First-principles data

Ba₄O₉Ta₂ [P6̄]
functional: DFT (r2SCAN)
net magnetization: 0.00 Bohr magnetons per atom

BrGd₃O₄ [R3̄m]
functional: BEEF-vdW
remark: the magnetic order is undecided
net magnetization: 0.88 Bohr magnetons per atom

Cu₄RhZn [Cmmm]
functional: DFT (r2SCAN)
net magnetization: 0.00 Bohr magnetons per atom

Ac2RhSiAs [P4/nmm]
functional: DFT (r2SCAN)
net magnetization: 0.02 Bohr magnetons per atom

rock-salt CTh [Fm3̄m]
functional: DFT-PBE
net magnetization: 0.00 Bohr magnetons per atom

As₂NiPr [P4₂/mmc]
functional: DFT-PBEsol
remark: 4f moments left out
net magnetization: 0.00 Bohr magnetons per atom

RhSn [Pm3̄m]
functional: r2SCAN+rVV10
net magnetization: 0.00 Bohr magnetons per atom

WMoSi3 [P4/nmm]
functional: DFT (r2SCAN)
net magnetization: 0.00 Bohr magnetons per atom